When C on O's site next to W on Hf's site in monoclinic HfO2 in P21/c (charge -1, spin 1/2, on the O site with 4 Hf at a mean 2.20 Å, about C1 symmetry, nucleus: Hf with 6 O at 2.06 to 2.24 Å and 1 C at 2.29 Å, 3.53 Å from the atom with the most spin) is calculated with DD-PBE0 on HSE06 geometries (remark: hardly checked against measurements for such a metal; the isotropic part lacks core polarization), the isotropic ¹⁷⁷Hf hyperfine coupling a is -8.34 MHz and the axial ¹⁷⁷Hf hyperfine coupling b (A∥ = a + 2b) is -0.90 MHz.